orthorhombic GeSe3TeZr (space group Cmc2_1, #36) by r²SCAN+rVV10 → ΔEf -0.85 eV/atom
orthorhombic GaSiY (space group Imma, #74) by r2SCAN → ΔEf -0.71 eV/atom
NbRhCu4 (space group F-43m) by r2SCAN → ΔEf -0.14 eV/atom
monoclinic CaCu2F9Tl3 (space group C2, #5) by r²SCAN+U → ΔEf -2.38 eV/atom
BaLa8Ir4 (space group C2/m) by r2SCAN → ΔEf -0.63 eV/atom
La2MgZn2 (space group Cmmm) by r2SCAN → ΔEf -0.27 eV/atom
C12H16N2O6S2 (space group P21/c) by r²SCAN+rVV10 → ΔEf -0.42 eV/atom
tetragonal IrMg4Pd3 (space group P4/mmm, #123) by r2SCAN → ΔEf -0.65 eV/atom
orthorhombic PaPtRbS3 (space group Cmcm, #63) by r²SCAN+rVV10 → ΔEf -1.51 eV/atom
C14H16O3 (space group P21/m) by r²SCAN+rVV10 → ΔEf -0.19 eV/atom
monoclinic Cs2I6K3Rb (space group C2/m, #12) by r²SCAN+rVV10 → ΔEf -1.71 eV/atom
tetragonal Be2La2O7Si (space group P-42_1m, #113) by r2SCAN → ΔEf -3.40 eV/atom
RaMgGe (space group P4/nmm) by r2SCAN → ΔEf -0.54 eV/atom
orthorhombic Ag4Ba2Sn5 (space group Immm, #71) by r2SCAN → ΔEf -0.28 eV/atom
hexagonal Ge2PdY6 (space group P-62m, #189) by r2SCAN → ΔEf -0.69 eV/atom
rhombohedral AlAu2Y (space group R-3m, #166) by r2SCAN → ΔEf -0.77 eV/atom
orthorhombic Mg5PtRh2 (space group Pbam, #55) by r2SCAN → ΔEf -0.53 eV/atom
hexagonal Au3Ga6Sr2 (space group P-62m, #189) by r2SCAN → ΔEf -0.54 eV/atom
monoclinic AsCuF5 (space group C2/c, #15) by r²SCAN+rVV10 → ΔEf -2.05 eV/atom
Y2ZnO4 (space group Fd-3m) by r2SCAN → ΔEf -3.04 eV/atom
orthorhombic CaGe4Ni2Y (space group Amm2, #38) by r2SCAN → ΔEf -0.66 eV/atom
triclinic C18H30Cl2O2P2PtS2 (space group P-1, #2) by r²SCAN+rVV10 → ΔEf -0.25 eV/atom
Li8Rh4O11 (space group P1) by r2SCAN → ΔEf -1.54 eV/atom
monoclinic C3H4N4O (space group P2_1/c, #14) by r²SCAN+rVV10 → ΔEf -0.26 eV/atom